First-principles data

[rev-vdW-DF2] CoCl2 adsorbed on Co/Si-terminated CoSi(100) precovered with 5.1 I per nm², 1.17 nm² cell (remark: the layer rearranges into a higher form than its reference, and a lower one may exist; the search may have missed a lower arrangement of the layer): closest Co(ads)–Si(surf) contact = 2.26 angstrom, shortest bond from adsorbate Co to surface Co = 2.68 angstrom, closest Cl(ads)–Co(surf) contact = 2.20 angstrom, max. Co-Cl bond length (adsorbate) = 2.29 angstrom